Calculated properties

- diamond-cubic Ge in Fd-3m, O on Ge's site, charge -2, O relaxed off the site, like an interstitial beside a vacancy: HSE06 (remark: rough, as its electronic state depends on the k-points; rough, as an atom is too loosely held to be harmonic; rough, as it relaxed to another structure than r2SCAN's; that move may be an artifact of one k-point) O–Ge stretching force constant for the 2 nearest Ge atoms among the neighbors of O and of its initial site 12.7 eV/Å², radial force constant for the 3rd shortest O–Ge contact (counting Ge atoms neighbouring O or its unrelaxed site) 0.1 eV/Å², stretching constant k(O–Ge) for the 4th–5th nearest Ge among atoms neighboring O or its starting site 0.8 eV/Å², O–Ge stretching force constant for the 6th nearest Ge among the neighbors of O and of its initial site 0.4 eV/Å²